First-principles data

Calculations on a (100)-oriented LaZnAl surface in Imm2, #44 (9.2 Å thick film) with GGA-PBEsol yield an average DOS within approximately ±0.2 eV of the Fermi level of 0.732 states/eV per atom.
Calculations on a Hg_Al center in Zn7Al in Fm-3m, #225 (on 1 of 4 sublattice sites) with LDA (remark: doubtful: it includes the strain energy of another functional's geometry) yield a substitutional energy of 0.65 eV.
With rev-vdW-DF2, we obtain for Ta2WTe3S3 in Cm, #8 an average DOS within approximately ±0.4 eV of the Fermi level of 0.316 states/eV per atom.
With GGA-PBEsol, we obtain for a (010)-oriented Mg4La2PtCu surface in Amm2, #38 (6.5 Å thick film) an average DOS within approximately ±0.2 eV of the Fermi level of 0.707 states/eV per atom.
Calculations on the (100) surface of CaPd2Zn2 in I4/mmm (4.1 Å film) with HSE06 yield a work function φ of 3.75 eV.
With HSE06, we obtain for a (10-10)-oriented NbCo surface in P63/mmc, #194 (4.3 Å thick film) an average DOS within approximately ±0.2 eV of the Fermi level of 0.495 states/eV per atom, a spin polarization P close to the Fermi level of 21.58 % and a maximum local spin moment of 1.977 μB.
With r²SCAN, we obtain for a (110)-oriented Hf2NbAg surface in P4/mmm, #123 (9.5 Å thick film) a work function φ of 4.19 eV.
With GGA-PBEsol, we obtain for Al2B4SbAs5 in Cm, #8 a heat of formation of 0.11 eV/atom.